Simulation summary

1. ordered Mg$_{0.5}$Cd$_{0.5}$Se$_{0.5}$Te$_{0.5}$ [R3m, rhombohedral]: DFT-PBEsol directional harmonic mean hole mass ⟨1/m$_{h}$*⟩⁻¹ 0.248 m_0, G$_{H}$ 13.92 GPa, aggregate Young's modulus Y (VRH) 37.65 GPa, second-order elastic constant C$_{11}$ 67.20 GPa, second-order elastic constant C$_{12}$ 34.04 GPa
2. KIrS2 [R3m]: optB86b-vdW directional harmonic mean hole mass ⟨1/m$_{h}$*⟩⁻¹ 0.993 m_0
3. PbMnTeO$_{6}$ [P312, trigonal]: DFT-r2SCAN (remark: not the ground state) directional harmonic mean hole mass ⟨1/m$_{h}$*⟩⁻¹ 0.579 m_0, largest single-site spin moment (m$_{max}$) 2.629 μB
4. Bi$_{2}$Sc$_{2}$Sb$_{2}$Te$_{9}$ [Cm, monoclinic]: HSE03 (remark: doubtful: differences from other cells or methods may come from unequal k-meshes, smearings or other settings) directional harmonic mean hole mass ⟨1/m$_{h}$*⟩⁻¹ 0.260 m_0
5. ScIn3GaN5 [R3m]: AM05 directional harmonic mean hole mass ⟨1/m$_{h}$*⟩⁻¹ 0.545 m_0
6. Cu$_{2}$Ca$_{4}$S$_{3}$O$_{3}$ [C2, monoclinic]: DFT-r2SCAN (remark: doubtful: the gap is so narrow that the bands may be inverted) directional harmonic mean hole mass ⟨1/m$_{h}$*⟩⁻¹ 0.368 m_0
7. CsRbHg3Sn2S8 [P1]: DFT-r2SCAN (remark: doubtful) directional harmonic mean hole mass ⟨1/m$_{h}$*⟩⁻¹ 1.362 m_0
8. cesium cadmium indium phosphide (CsCdInP$_{2}$) [C2/m, monoclinic]: r2SCAN+SOC directional harmonic mean hole mass ⟨1/m$_{h}$*⟩⁻¹ 0.784 m_0
9. ordered WSe$_{0.5}$Te$_{1.5}$ [P2/m, monoclinic]: rVV10 directional harmonic mean hole mass ⟨1/m$_{h}$*⟩⁻¹ 1.484 m_0, G$_{H}$ 29.04 GPa, aggregate Young's modulus Y (VRH) 71.03 GPa, Voigt-Reuss-Hill Poisson ratio ν$_{VRH}$ 0.223
10. In$_{2}$SbAsS$_{6}$Se$_{2}$ [P1, triclinic]: TASK directional harmonic mean hole mass ⟨1/m$_{h}$*⟩⁻¹ 1.217 m_0
11. NpO$_{2}$F$_{2}$ [R$\bar{3}$m, rhombohedral], ultrathin sheet, 1-layer-thick film: HISS directional harmonic mean hole mass ⟨1/m$_{h}$*⟩⁻¹ 4.471 m_0, largest single-site spin moment (m$_{max}$) 0.821 μB
12. strontium lead telluride (SrPb$_{2}$Te$_{3}$) [C2/m, monoclinic]: DFT-r2SCAN directional harmonic mean hole mass ⟨1/m$_{h}$*⟩⁻¹ 0.203 m_0
13. ordered Mg$_{0.2}$Cd$_{0.4}$Zn$_{0.4}$Se [R3m, rhombohedral]: BLYP directional harmonic mean hole mass ⟨1/m$_{h}$*⟩⁻¹ 0.312 m_0
14. ordered InSbTe$_{0.5}$S$_{2.5}$ [Cm, monoclinic]: r2SCAN+D3(BJ)-ATM (remark: doubtful) directional harmonic mean hole mass ⟨1/m$_{h}$*⟩⁻¹ 0.670 m_0
15. magnesium vanadium bromide (Mg$_{2}$VBr$_{6}$) [C2/m, monoclinic]: r2SCAN+D3(BJ) (remark: doubtful: differences from other cells or methods may come from unequal k-meshes, smearings or other settings) directional harmonic mean hole mass ⟨1/m$_{h}$*⟩⁻¹ 3.774 m_0
16. ordered WTe$_{1.25}$S$_{0.75}$ [Cm, monoclinic]: rVV10 directional harmonic mean hole mass ⟨1/m$_{h}$*⟩⁻¹ 1.524 m_0, G$_{H}$ 28.72 GPa, aggregate Young's modulus Y (VRH) 70.88 GPa, maximum phonon frequency at Γ (simulation cell) 365.2 cm⁻¹, ΔE$_{mix}$ vs. P63/mmc WS$_{2}$ and P63/mmc WTe$_{2}$ 31.00 meV atom⁻¹, Voigt-Reuss-Hill Poisson ratio ν$_{VRH}$ 0.234
17. CuCdGaS3 [Cm]: DFT-r2SCAN (remark: doubtful) directional harmonic mean hole mass ⟨1/m$_{h}$*⟩⁻¹ 0.397 m_0
18. lead oxide (Pb$_{3}$O$_{4}$) [Pbam, orthorhombic]: DFT-r2SCAN directional harmonic mean hole mass ⟨1/m$_{h}$*⟩⁻¹ 0.512 m_0, optical transition energy (median) 5.784 eV
19. barium magnesium yttrium oxide (BaMgY$_{2}$O$_{5}$) [Immm, orthorhombic]: TPSS (remark: doubtful) directional harmonic mean hole mass ⟨1/m$_{h}$*⟩⁻¹ 1.416 m_0
20. MgHgTeSe [Pm]: WC directional harmonic mean hole mass ⟨1/m$_{h}$*⟩⁻¹ 0.272 m_0, ΔE$_{mix}$ vs. Pmn21 MgHgTe$_{2}$ and Pmn21 MgHgSe$_{2}$ 14.58 meV atom⁻¹
21. AlCl₃ [R3̄, #148], two-dimensional crystal, 2-layer: rVV10 (remark: doubtful) directional harmonic mean hole mass ⟨1/m$_{h}$*⟩⁻¹ 2.089 m_0
22. Ag2Ga2STe3 [C2]: OFR2 directional harmonic mean hole mass ⟨1/m$_{h}$*⟩⁻¹ 0.192 m_0
23. AlLaSiO$_{5}$ [C2/c, monoclinic]: OFR2 (remark: doubtful) directional harmonic mean hole mass ⟨1/m$_{h}$*⟩⁻¹ 3.076 m_0
24. HfTeSe$_{4}$ [P2/m, monoclinic], ultrathin sheet, 4-layer-thick film: DFT (LDA) (remark: doubtful) directional harmonic mean hole mass ⟨1/m$_{h}$*⟩⁻¹ 0.239 m_0